compound & system & theory & remark & result \\
\hline
gas-phase dissociative electron attachment e⁻ + Hf(NMe2)(OMe) → Hf(OMe) + NMe2⁻ & - & B2GP-PLYP-D3(BJ)//ωB97X-D3(BJ) & not checked against measurements & thermodynamic energy threshold E_thr at 0 K 3.53 eV \\
amorphous HfO2 with 6.7 OH per nm² & C atom (in C8H25HfN4; bonded to 3 H and N; one of 8 alike) of reacted Hf(NMe2)4 (turned into C8H25HfN4 (with H from the slab, on Hf and O)), coverage 0.84 per nm² & r2SCAN+rVV10 & one small patch, and a learned potential made the glass; other products may be lower & min. C-H bond distance 1.09 angstrom; length of the longest carbon–hydrogen bond 1.10 angstrom; r(C-N) 1.45 angstrom; vertical offset Δz from the highest non-H atom of the pre-adsorption surface 2.8 angstrom \\
pristine Pt(111) & one impact of a neutral 4 eV Xe atom, incident angle 45° (0° = normal), undeflected path 1.84 Å from one Pt and 1.91 Å from a second, both in the top layer, sample at 0 K, depths referenced to the topmost host atom, negative outward & r2SCAN molecular dynamics & one trajectory, not a mean & projectile nearest-neighbour distance after 142.7 fs 2.38 angstrom; projectile nearest-neighbour distance after 172.7 fs 2.65 angstrom; projectile nearest-neighbour distance after 244.7 fs 2.84 angstrom; projectile nearest-neighbour distance after 316.7 fs 3.53 angstrom; projectile nearest-neighbour distance after 388.7 fs 4.10 angstrom; projectile nearest-neighbour distance after 460.7 fs 4.75 angstrom \\
CH₂NC* → CH₂* + CN* on Mo(110) & - & rev-vdW-DF2 & this method missed its lab check & intrinsic activation energy of the surface step, from the adsorbed reactant 0.66 eV \\
bare Cu(100) & Mo atom (in ClMoO2; bonded to 2 O and Cl, and to Cu of the surface) of reacted MoO2Cl2 (split into ClMoO2 (on Cu) and Cl (on Cu)), coverage 0.99 per nm² & PBEsol ΔSCF on r2SCAN+rVV10 geometries & not checked against measurements; other products may be lower; less sure for a transition metal in a compound & chemical shift of the molybdenum 3d5/2 binding energy relative to Mo with 2 O and 2 Cl neighbours in MoO₂Cl₂ vapour, with the surface's pre-adsorption work function added -5.26 eV \\
Mg-Nb co-doped h-BN-like GaN (25% Mg, 12.5% Nb of cation sites), constrained to be planar & fully relaxed, single Ga₃₀Mg₁₂Nb₆N₄₈ SQS & r2SCAN+rVV10 & - & volume per cation 22.83 Å^3; axial ratio 1.323 \\
reaction Ru(cymene)(chd)* → Ru(cymene)* + chd* on Ru(0001) precovered with 5.0 H per nm² & 1.59 nm² cell, chd: 1,3-cyclohexadiene, cymene: p-cymene & optB88-vdW//rev-vdW-DF2 & the same calculation in rev-vdW-DF2 missed its lab check on clean surfaces' barriers; the search may have missed a lower arrangement of the layer; the path may rise further; any barrier to entering the layer is left out; only an estimate, as no saddle converged & transition-state energy referenced to the vapour-phase reactant -0.52 eV \\
clean TiN(100) surface & tricarbonyl(2,3-dimethylbutadiene)ruthenium adsorbed on a full inhibitor layer of aniline (bound by aniline → C6H6N* + ½ H2; 4.5 per nm²), less one molecule per cell,, cell footprint 1.78 nm² & r2SCAN+rVV10 & - & shortest O–Ti distance between the molecule and the surface (O in the molecule, Ti in the surface) 2.29 angstrom; h(Ru) of the precursor above the uppermost heavy atom of the unperturbed layer -0.7 angstrom; net charge of the adsorbed molecule by Bader charge analysis -0.09 e \\